First-principles data

| Formula | Symmetry | Case | Functional | Result |
|---|---|---|---|---|
| trigonal CdSiCS | P3m1 | - | DFT (PBEsol) | length of lattice vector a 3.333 Å; c 6.425 Å; density 4.959 g/cm3; mean NN distance 2.083 Å |
| orthorhombic CSi<sub>7</sub> | Amm2 | - | DFT (PBEsol) | length of lattice vector a 3.634 Å; unit cell dimension b 7.365 Å; c 10.37 Å; density 2.496 g/cm3; mean NN distance 2.141 Å; minimum distance from C to its nearest neighbors 1.987 Å |
| rhombohedral GaAlO<sub>3</sub> | R32 | at 2.5 GPa | DFT (PBE) | length of lattice vector a 4.924 Å; c 13.31 Å; density 5.159 g/cm3; mean NN distance 1.907 Å; minimum distance from Al to its nearest neighbors 1.881 Å; distance from Al to its farthest first-shell neighbor 1.992 Å |
| GaAl2 | P-3m1 | -1.2% biaxial strain in the (0001) plane | DFT (PBEsol) | length of lattice vector a 2.830 Å |